## NaBiTe<sub>2</sub> (R-3m, #166)
r2SCANh results
V/N: 32.8 Å3/atom